According to HSE06+rVV10 on r²SCAN+rVV10 geometries, one K atom on free-standing monolayer 1H-MoSe2 with O in place of one Se of the upper face (where it lands from above, in a periodic sheet of 81 atoms) (remark: the spin state depends on the k-mesh) has an energy of the highest occupied state referenced to the atom-side vacuum level of -3.64 eV and an E_LUMO − E_vac (atom side) of -3.32 eV.

At the RPBE on r²SCAN geometries level, Re replacing Ru at the I_2 fault, (0001) plane, in Ru [P6_3/mmc, hexagonal] (remark: not checked against measurements; the reference site may not be converged) shows an E_seg at the site nearest the fault plane, negative for binding of 0.026 eV and a minimum segregation energy among sites near the fault, negative if attractive of -0.021 eV.